Calculated properties

ZrTi2Fe3 (P4/mmm) / DFT (r2SCAN) / formation energy: -0.12 eV per atom
CCsN5 (P2_1/c) / DFT (r2SCAN) / formation energy: 0.03 eV per atom